{"compound": "surface-hydroxylated m-HfO2(-111) (2.3 OH_t and 2.3 OH_br per nm²)", "system": "F atom (in F5Mo; bonded to Mo, and to Hf of the surface; one of 3 alike) of the adsorbed product of the step O-H* + MoF6 → O-MoF5* + HF, coverage 0.76 per nm²", "method": "r²SCAN on r²SCAN+rVV10 geometries", "remark": "the product may have lower forms", "Bader effective charge of fluorine in the ground state [e]": -0.74, "Q_Bader of F (final state, incl. core-hole charge) [e]": -0.01, "screening electrons gained by the adsorbate with the core hole (Bader count, which overstates charge transfer)": 0.31, "peak-to-peak variation of the initial-state fluorine 1s shift among like atoms [eV]": 0.24}
{"compound": "amorphous H12Si108 (a-Si:H, 10 at.% H)", "system": "one Ne atom, at one cell's lowest site, centred 2.47 Å from the nearest atom of the undisturbed glass, closest contact Ne to H 2.41 Å", "method": "rev-vdW-DF2 on r²SCAN+rVV10 geometries", "remark": "not checked against measurements; a learned potential made the glass; bonds of the glass change", "ΔE_sol (free gas → dissolved state, negative if exothermic) [eV]": 0.23}
{"compound": "4H-SiC", "space_group": "P63mc, hexagonal", "system": "Cr replacing Si, 4H polytype, charge -2, spin 2, on the quasi-cubic site of Si, about C3v symmetry, nucleus: C with 3 Si at 1.83 Å and 1 Cr at 2.05 Å, 2.05 Å from the atom with the most spin", "method": "HSE06", "smallest-magnitude principal component of the carbon-13 HFC tensor [MHz]": -12.2, "principal ¹³C hyperfine coupling constant of intermediate magnitude [MHz]": -12.2, "principal ¹³C hyperfine coupling constant of largest magnitude [MHz]": -12.4, "core polarisation term of the ¹³C isotropic HFCC [MHz]": 1.43}
{"compound": "anatase polymorph of TiO2 with substitution of 1 Ti by Ba and 2 O by F in every 16 formula units", "system": "lowest arrangement found, stress-free, space group P-4m2, the ideal anatase cell's axes a ≤ b", "method": "PBEsol", "remark": "the same calculation in PBEsol on the r2SCAN+rVV10 structure missed its lab check", "ion-clamped dielectric constant in the a direction": 6.19, "high-frequency relative permittivity ε_∞ in the b direction": 6.19, "high-frequency dielectric constant along c": 5.86}
{"compound": "gaseous SiClI2", "system": "name: chlorodiiodosilyl radical", "method": "binary-encounter-Bethe (BEB) theory on Hartree-Fock orbitals with an ωB97M-V threshold", "remark": "not checked against measurements", "electron-impact ionization rate constant (Maxwellian EEDF, T_e = 2 eV) [m³/s]": 7.4e-16, "electron-impact ionization rate constant (Maxwellian EEDF, T_e = 3 eV) [m³/s]": 5.3e-15, "electron-impact ionization rate constant (Maxwellian EEDF, T_e = 5 eV) [m³/s]": 3e-14, "electron-impact ionization rate constant (Maxwellian EEDF, T_e = 10 eV) [m³/s]": 1.4e-13}
{"compound": "gaseous WF3⁻", "system": "triplet, anion of: tungsten trifluoride", "method": "B2GP-PLYP-D3(BJ)//ωB97X-D3(BJ)", "electronic energy difference E(quintet) − E(triplet) [eV]": 0.51}
{"compound": "N dangling bond (backed by two Si) near the interface of nitrided SiO2 on Si0.75Ge0.25(110) strained to Si", "system": "0.2 Å into the Si0.75Ge0.25 from interface 2", "method": "HSE06", "remark": "one site in one model; one charge is only metastable; the defect moves or rebonds away from this site; this method failed its lab check on Si and SiC; includes rebonding", "1D configuration coordinate offset ΔQ, charge states 0/-1 [amu^½ Å]": 10.5}
{"compound": "amorphous InGaZnO4", "system": "Ga atom (bonded to 4 O at 1.81 to 1.90 Å) (the lower in coupling of 2 such), defect-free, quenched sample 5", "method": "LAK on r²SCAN geometries", "remark": "such values missed their lab check; a learned potential made the glass", "nuclear quadrupole coupling constant C_Q of ⁷¹Ga [MHz]": -13.6}
{"compound": "amorphous In2O3", "system": "O atom (bonded to 4 In; 2.99 Å from the defect) at interstitial H (charge -1; as H on metal; nearest metals In at 1.9 Å, In at 2.0 Å, In at 2.8 Å, In at 2.8 Å and In at 3.3 Å)", "method": "r2SCAN", "remark": "not checked against measurements; a learned potential made the glass; usually not the lowest form at this charge; without the cell's charged background, about 0.2 eV higher per unit of positive charge; with the core hole its sign may differ", "initial-state O 1s core-level shift (CLS) from the mean O binding energy in the defect-free film [eV]": 0.40, "defect-induced initial-state shift in the O 1s binding energy of the same atom [eV]": 0.03}
{"compound": "diamond cubic Si", "space_group": "Fd-3m", "system": "interstitial Zn, in its lowest form at each charge", "method": "HSE06", "(+2/+1) charge transition level above the VBM at -1.5% hydrostatic volume change [eV]": 0.308, "(+2/+1) charge transition level above the VBM at +1.5% hydrostatic volume change [eV]": 0.310, "CTL (+2/+1) referenced to the valence band edge, -2% in-plane biaxial strain on (001) [eV]": 0.198, "CTL (+2/+1) referenced to the valence band edge, +2% in-plane biaxial strain on (001) [eV]": 0.128, "thermodynamic transition level ε(+2/+1) relative to the valence band maximum, uniaxial stress along [110] giving -1% strain [eV]": 0.233, "thermodynamic transition level ε(+2/+1) relative to the valence band maximum, uniaxial stress along [110] giving +1% strain [eV]": 0.268}
{"compound": "α-cristobalite SiO2(101) with 4.9 single Si-OH groups per nm²", "system": "reaction O-AlMe2* → O-Al(CH2)* + CH4 (hydrogen transfer between ligands; following O-H* + AlMe3 → O-AlMe2* + CH4; the grafted Al is bonded to one O and one OH of the surface), 1.63 nm² cell", "method": "r²SCAN+rVV10", "remark": "not checked against measurements; a lower path may exist", "activation energy [eV]": 3.09}
{"compound": "intermediate minimum on the potential energy surface for the gas-phase oxidative addition Ni(CO)3 + H2 → NiH2(CO)3", "system": "singlet, with both the old and the new bonds", "method": "ωB97X-V", "total Hirshfeld charge of the reactant 1 fragment [e]": -0.06}
{"compound": "gaseous bis(1-dimethylamino-2-methyl-2-propoxo)nickel (Ni(dmamp)2)", "system": "C atom (bonded to O and 3 C; one of 2 alike), isolated molecule", "method": "PBEsol ΔSCF on r²SCAN+rVV10 geometries", "remark": "its lab check passed, but lacked some of these elements", "C 1s binding energy (referenced to the vacuum level, calibrated to one measured line) [eV]": 291.15, "C 1s BE shift from C with 4 bonded H neighbors in CH4 vapor [eV]": 0.31}
{"compound": "gaseous TiCp(OMe)3", "method": "PBE0-D3(BJ)", "shortest Ti-C bond length (center to ligand) [Å]": 2.373, "longest Ti-C bond length, centre to ligand [Å]": 2.395, "shortest Ti-O bond length (center to ligand) [Å]": 1.797, "longest Ti-O bond length, centre to ligand [Å]": 1.812, "IAO partial charge of the central Ti atom [e]": 1.43, "Q_Bader of the central Ti [e]": 2.19}
{"compound": "sinoite (Si2N2O)", "system": "Zn replacing Si, net spin 1 μB at charge -1 and 0 μB at charge -2", "method": "HSE06", "remark": "such values missed their lab check", "full width at half maximum of the emission band at 0 K for electron capture at charge -1 [eV]": 0.64}
{"compound": "the aqueous equilibrium [Hg(NH3)4]²⁺ + NH3 ⇌ [Hg(NH3)5]²⁺", "method": "ωB97M-V/C-PCM//B3LYP-D4 with no outer waters", "remark": "the same calculation in ωB97M-V/SMD missed its lab check", "log K for binding at 25 °C": -0.8}